Q: What does r²SCAN give for CaSnBi<sub>2</sub>O<sub>8</sub> (Cmmm)?
A: The atomic volume is 14 Å³/atom.